Calculated properties

We ran LAK on r²SCAN geometries on an O atom (bonded to 2 In and 2 Zn; 3.85 Å from the defect) at an O vacancy holding two H (charge 0; as two H on metals; the missing O was bonded to 1 In and 3 Zn; nearest metals Zn at 1.8 Å, In at 2.1 Å, Zn at 2.1 Å, Zn at 2.6 Å and Zn at 3.5 Å) in amorphous multicomponent oxide with In, Ga and Zn cations in a mole ratio of 1:1:2 (remark: such values missed their lab check; a learned potential made the glass) and found that its quadrupole coupling C_Q of ¹⁷O is -1.94 MHz.

When an O atom (bonded to 1 In, 1 Ga and 1 Zn at 1.85 to 2.11 Å) in low-density a-InGaZnO₄ (ρ = 5.24 g/cm³) (defect-free, melt-quenched sample 7) is calculated with HSE06 on r²SCAN geometries (remark: such values missed their lab check; a learned potential made the glass), the quadrupole coupling C_Q of ¹⁷O is 5.45 MHz.